Simulation summary

Task: estimate the PBE+D3(BJ) result for trigonal Cd₂AsBr (space group No. 156).
Answer: formation enthalpy -0.32 eV per atom

Task: estimate the WC result for trigonal ordered PbGe₀.₅Sn₀.₅ (space group No. 156) (remark: doubtful: it includes the strain energy of another functional's geometry).
Answer: formation enthalpy 0.29 eV per atom

Q: What does LAK give for monoclinic TiSi₃O₈ (space group No. 12) (remark: doubtful: it includes the strain energy of another functional's geometry)?
A: The formation enthalpy is -2.91 eV per atom.

Task: estimate the PBEsol result for cubic AgCuPdSn (space group No. 216).
Answer: formation enthalpy -0.17 eV per atom

Q: What does SevenNet-0+D3(BJ) (machine-learned potential) give for orthorhombic Pb₃HfTi₂O₉ (space group No. 65)?
A: The formation enthalpy is -2.47 eV per atom.

Q: What does PBEsol give for rhombohedral ordered In₀.₇₅Ga₀.₂₅AlO₃ (space group No. 146)?
A: The formation enthalpy is -2.39 eV per atom.

Task: estimate the r2SCAN result for monoclinic In₃CuSn (space group No. 8) (remark: doubtful: it includes the strain energy of another functional's geometry).
Answer: formation enthalpy 0.10 eV per atom

Task: estimate the PBE+rVV10L result for Ta2NbC3 (space group P-3m1) (remark: doubtful: it includes the strain energy of another functional's geometry).
Answer: formation enthalpy -0.65 eV per atom

Q: What does r2SCAN give for tetragonal LiAgIn₂Se₄ (space group No. 82) (remark: doubtful: it includes the strain energy of another functional's geometry)?
A: The formation enthalpy is -0.79 eV per atom.

Task: estimate the optB88-vdW result for In4AlAs5 (space group R3m).
Answer: formation enthalpy -0.30 eV per atom

Task: estimate the r²SCAN+rVV10 result for monoclinic NbW₃Se₄Te₄ (space group No. 6) (remark: doubtful: it includes the strain energy of another functional's geometry).
Answer: formation enthalpy -0.39 eV per atom

Q: What does PBE give for SrAgBi (space group P63/mmc)?
A: The formation enthalpy is -0.62 eV per atom.

Task: estimate the PBEsol result for cubic AgPbLaTeO₆ (space group No. 216).
Answer: formation enthalpy -1.44 eV per atom

Task: estimate the SevenNet-0 (machine-learned potential) result for Nb2Se5 (space group P2/m).
Answer: formation enthalpy -0.49 eV per atom

Q: What does BLYP give for monoclinic TiC₃O₈ (space group No. 5) (remark: doubtful: it includes the strain energy of another functional's geometry)?
A: The formation enthalpy is -1.35 eV per atom.

Task: estimate the MACE-MPA-0 (machine-learned potential) result for hexagonal LaNi₄Ga (space group No. 187).
Answer: formation enthalpy -0.42 eV per atom

Task: estimate the SevenNet-0 (machine-learned potential) result for rhombohedral PbZnSe₂ (space group No. 166) (remark: doubtful: it includes the strain energy of another functional's geometry).
Answer: formation enthalpy -0.49 eV per atom

Q: What does revPBE give for AlNbO4 (space group P-4m2) (remark: doubtful: it includes the strain energy of another functional's geometry)?
A: The formation enthalpy is -2.46 eV per atom.

Task: estimate the PBEsol result for tetragonal ordered Hf₀.₅Zr₀.₂₅Ti₀.₂₅S₂ (space group No. 121).
Answer: formation enthalpy -1.34 eV per atom

Task: estimate the SevenNet-l3i5 (machine-learned potential) result for hexagonal La₂LuScO₆ (space group No. 187).
Answer: formation enthalpy -3.51 eV per atom

Task: estimate the PBE+D3(BJ) result for monoclinic GaAsS₂Se₂ (space group No. 6).
Answer: formation enthalpy -0.19 eV per atom

Q: What does MACE-MPA-0 (machine-learned potential) give for Hf3ZrO8 (space group P4/mmm)?
A: The formation enthalpy is -3.61 eV per atom.

Q: What does PBE+D3(BJ) give for rhombohedral AuAlNCl (space group No. 160)?
A: The formation enthalpy is 0.22 eV per atom.

Q: What does PBE give for rhombohedral Li₇SbO₆ (space group No. 146) (remark: doubtful: it includes the strain energy of another functional's geometry)?
A: The formation enthalpy is -1.82 eV per atom.